Computed values

crystal & space group & case & functional & remark & surface energy per unit area [J m⁻²] \\
\hline
δ-tungsten mononitride & - & (11-20) surface, 5.7 Å thick & PBEsol & - & 2.0 \\
gallium aluminum sulfide GaAlS3 & C2/m & (001) surface, 13.8 Å thick & PBE & - & 0.6 \\
barium tantalum sulfide BaTaS3 & P63/mmc & (10-10) surface, 17.6 Å thick & PET-OMat-S (machine-learned potential) & - & 0.2 \\
scandium indium telluride ScIn3Te4 & I-42m & (100) surface, 8.3 Å thick & PBEsol & doubtful: it includes the strain energy of another functional's geometry & 0.2 \\
ordered Ga0.6Al0.4P0.8As0.2 & Imm2 & (100) surface, 3.9 Å thick & SevenNet-l3i5 (machine-learned potential) & - & 0.6 \\
intermetallic WMo6 & R-3 & (11-20) surface, 17.6 Å thick & SevenNet-0 (machine-learned potential) & - & 2.7 \\
B2 IrAl & - & (110) surface, 4.2 Å thick & PET-OMat-S (machine-learned potential) & - & 2.0 \\
ordered InP0.8As0.2 & Imm2 & (100) surface, 4.2 Å thick & r2SCAN & doubtful: it includes the strain energy of another functional's geometry & 0.6 \\
cadmium stannate & Pbam & (010) surface, 10.0 Å thick & PBEsol & - & 0.9 \\
D03 triiron aluminide & - & (110) surface, 8.0 Å thick & MACE-MPA-0 (machine-learned potential) & - & 2.1 \\
TiMoN2 & P-6m2 & (11-20) surface, 7.1 Å film & SevenNet-l3i5 (machine-learned potential) & - & 2.0 \\
sodium thorium fluoride Na2ThF6 & P-62m & (10-10) surface, 20.7 Å thick & PET-MAD-S 1.6 (machine-learned potential) & - & 0.4 \\
monoclinic Cr3Se4 & - & (110) surface, 3.5 Å thick & PET-OMat-S (machine-learned potential) & - & 0.4 \\
ordered PtS0.5Se0.5Te & P3m1 & (11-20) surface, 5.8 Å thick & PET-OMat-S (machine-learned potential) & - & 0.7 \\
intermetallic FeMn & P4/mmm & (101) surface, 11.9 Å thick & PET-OMat-S (machine-learned potential) & - & 2.5 \\
ZrSiTe & P4/nmm & (100) surface, 14.9 Å film & PBEsol & - & 1.6 \\